Computed values

When a nanosheet of InGaO₂ is calculated with PW91, the DOS near EF (about ±0.4 eV) is 0.119 states/eV per atom.
We ran DFT (PBEsol) on the (010) surface of monoclinic NaOH in P21/m (8.4 Å film) and found that its ionisation energy is 4.23 eV.
We ran DFT (PBEsol) on the (11-20) surface of PTaC2 in R3m (9.1 Å film) (remark: doubtful: the cells may differ in a second way, such as a distortion that only some of them made, so their differences needn't come from the stated change) and found that its average nearest-neighbour interatomic distance is 1.872 Å and its closest atom–atom distance is 1.757 Å.
When Ca₂Zn₂S₃Se in P3m1, No. 156 is calculated with DFT (PBE), the mean atomic volume is 26.3 Å3/atom.